With PET-MAD-S 1.6 (machine-learned potential), we obtain for the (10$\bar{1}$0) surface plane of AuMg$_5$ (R32, rhombohedral) (7.7 Å film) a specific surface energy of 0.71 J m-2.

With GGA-PBE, we obtain for a 2D sheet of MoSeTe (P6$_3$mc, hexagonal) (3 layers) (remark: doubtful) an ionization potential (IP) of 5.51 eV.

Calculations on 2H-SnS$_2$ with r2SCAN+rVV10 (remark: doubtful: it includes the strain energy of another functional's geometry) yield an E$_f$ of -0.58 eV per atom. Measurements on it find a formation enthalpy of -40 kcal/mol (berndtite).

With DFT-LDA, we obtain for a neutral Zn antisite on the Cd site in ordered Cd$_{0.25}$Zn$_{0.75}$O (P3m1, trigonal) (32-atom cell, from the pure elements) a defect formation energy of -1.23 eV.